Simulation summary

| Compound | Case | Functional | Remark | Zero-point vibrational energy (ZPVE) correction to the forward barrier height, with H [eV] | ΔZPE of the forward barrier for D [eV] | Change in reverse barrier height due to zero-point energy, H case [eV] | ΔE_ZPE,rev (D) [eV] | ZPE correction to the reaction energy (H) [eV] | Reaction ZPE change, products minus reactants, with D [eV] |
|---|---|---|---|---|---|---|---|---|---|
| a C dangling bond (backed by three Si) near the interface of SiO2 on the polar faces of 4H-SiC | 0.8 Å into the 4H-SiC from interface 2, the C face, (000-1), of 4H-SiC against SiO2, total charge +1, reaction: C-H → bare C + H on a nearby anion | r2SCAN | one path at one site in one model; the products have a lower arrangement; only H's modes are counted; the same calculation in HSE06 missed its lab check | -0.140 | -0.099 | -0.146 | -0.104 | 0.007 | 0.005 |